{"formula": "IrPt5Cu4", "sg": "P4/mmm", "xc": "LDA (VWN)", "DOS within ~0.2 eV of EF [states/eV per atom]": 1.073}